First-principles data

When the (101) surface plane of Ba₃AlO₄F (I4/mcm, no. 140) is calculated with band alignment in G0W0 (on r2SCAN's bands) (remark: about 2.0 eV less on a face of like energy), the E_vac − E_VBM (G0W0, lowest-energy surface) is 6.09 eV and the E_vac − E_CBM (G_0W_0) is -0.29 eV.
We ran r2SCAN on the (111) surface plane of Sc₂Os (Fd3̄m, no. 227) and found that its specific surface energy is 1.40 J/m².
When Nd₂O₂Te (neodymium oxytelluride) (I4/mmm, no. 139) is calculated with r2SCAN, the incompressibility is 78 GPa.
When AuVO₃ (Imma, no. 74) is calculated with r2SCAN, the mean atomic volume is 16.8 Å³/atom.
We ran r2SCAN+rVV10 on Ca₈Sb₂Te₅ (Cmcm, no. 63) and found that its mass density is 4.00 g cm⁻³, its energy above the lowest-energy combination of other phases is 72 meV per atom and its crystal binding energy relative to isolated atoms is 4.02 eV per atom.
We ran r2SCAN+U on Ba₄Cu₃O₇ (I4̄3m, no. 217) and found that its maximum atomic magnetic moment μ_max is 0.51 μB, its Js is 0.00 T and its energy gain of the FM state over the most stable alternative spin configuration is -126.2 meV per magnetic atom.
When the (001) surface plane of ZrSiTe (zirconium silicon telluride) (P4/nmm, no. 129) is calculated with r2SCAN+rVV10, the workfunction is 4.90 eV.
We ran HSE06 on RbNb₃Mo₂O₁₄ (P3̄m1, no. 164) and found that its mean atomic volume is 18.4 Å³/atom.
When BaIn₂GeN₄ (I4̄2m, no. 121) is calculated with HSE06, the theoretical E_gap is 0.91 eV.
When LuAg₃Sb₂S₆ (R3̄, no. 148) is calculated with r2SCAN+rVV10, the formation energy from the elements is -0.61 eV per atom.
We ran r2SCAN on Hf₃VC₄ (C2/m, no. 12) and found that its magnetic moment is 0.00 μ_B/atom.
When Cu₃TiO₄ (C2/m, no. 12) is calculated with HSE06, the theoretical direct gap Eg^dir is 2.33 eV.